{"formula": "Y6Sb3As2Te", "sg": "C2/m", "xc": "r2SCAN+rVV10", "plasma energy ħω_p [eV]": 3.07, "root mean square (RMS) electron velocity on the Fermi surface [×10⁵ m/s]": 7.34, "ρλ [×10⁻¹⁶ Ω m²]": 38.8, "lowest free-carrier plasma energy [eV]": 2.89, "highest plasma frequency ωp in any direction [eV]": 3.23, "resistivity–mean free path product along the best axis [×10⁻¹⁶ Ω m²]": 35.2}
{"formula": "orthorhombic Sr2CaMoN4", "sg": "Pmn2_1, No. 31", "xc": "DFT-r2SCAN", "average Bader charge of Sr [e]": 1.47, "average Bader charge of Ca [e]": 1.49, "average Bader charge of Mo [e]": 2.17, "average Bader charge of N [e]": -1.65}